Task: estimate the HISS result for interstitial C near the interface of SiO2 on 4H-SiC(1-100) (0.6 Å into the amorphous SiO2 from interface 2, bonded to 1 O + 1 Si at charge +2, bonded to 3 Si at charge -2) (remark: one site in one model; shallow levels aren't counted; includes a wider rearrangement of the stack).
Answer: q(EF = E_VBM), 4H-SiC 1 e and defect charge state with the Fermi level at the conduction band edge of 4H-SiC -1 e